Simulation summary

[r2SCAN meta-GGA] SrRh2P2(116) slab (I4/mmm, #139): work function = 3.47 eV